Calculations on Ta at the Mo position (Ta_Mo) (next to 6 S) in Mo3ReS6Se2 [No. 44] (site fraction 1/6) with r2SCAN+D3(BJ)-ATM yield a substitution energy of -2.1 eV.
Calculations on AlB2-type B2Y with PET-OMat-S (machine-learned potential) yield an elastic constant C44 of 163.5 GPa, a Poisson's ratio (Hill average) of 0.130, a longitudinal speed of sound in a polycrystal of 8.271 km/s, a transverse speed of sound in a polycrystal of 5.395 km/s and an elastic Debye temperature of 767.2 K.